First-principles data

substitutional Hf at a site 2.4 Å below the Al(111) surface by rev-vdW-DF2 -> perpendicular height of hafnium measured from the outermost atoms of the clean surface -2.35 Å, deviation of the hafnium atom from the regular lattice position 0.04 Å, nearest Hf–Al separation 2.86 Å, Hf Bader charge 0.59 e, maximum displacement of the host atoms 0.10 Å
orthorhombic iridium monosilicide (IrSi) (space group Pnma), freestanding NW (wire axis ∥ [100], D = 0.62 nm), 12-atom Ir6Si6 repeat unit by PBEsol on rescaled r²SCAN geometries (remark: functionals differ widely on its moments) -> density of states at the Fermi level 0.842 states/(eV atom)
wurtzite zinc oxide, As_O center, q = -1, defect density 1×10²⁰ cm⁻³, without phonon-carrier scattering by r²SCAN + T-matrix and Boltzmann transport (remark: this method missed its lab check on dopants that give free carriers; the defect's scattering is probably a little low) -> mean phonon-defect scattering rate at 1.5 THz (force-constant perturbation only) 6.6 ns⁻¹, mean phonon-defect scattering rate at 2 THz (force-constant perturbation only) 38 ns⁻¹, mean phonon-defect scattering rate at 3 THz (force-constant perturbation only) 58 ns⁻¹, mean phonon-defect scattering rate at 4 THz (force-constant perturbation only) 61 ns⁻¹
hexagonal zirconium (Zr) (space group P6_3/mmc), Ag_i center by DFT (r2SCAN) -> local magnetic moment on Ag 0.0 μ_B, relaxation volume 20.4 Å3, shortest Ag-Zr interatomic distance 2.56 Å